DFT results

Crystal  System  Functional  Remark  Initial-state O 1s binding-energy shift (relative to its element's mean in the defect-free film) [eV]  Initial-state O 1s binding-energy shift (relative to the same atom without the defect) [eV]
a-InGaZnO4 cooled at a rate of 270 × 10¹² K/s  O atom (bonded to 2 In, 1 Ga and 1 Zn; 3.43 Å from the defect) at an O vacancy (charge +2; the missing O was bonded to 3 In and 1 Ga; nearest metals In at 2.0 Å, In at 2.2 Å, Ga at 2.8 Å, In at 2.8 Å and In at 3.5 Å)  r2SCAN  not checked against measurements; a learned potential made the glass; the structure isn't a minimum in HSE06; includes a lasting rearrangement of the glass; without the cell's charged background, about 0.2 eV higher per unit of positive charge; with the core hole its sign may differ  0.72  -0.20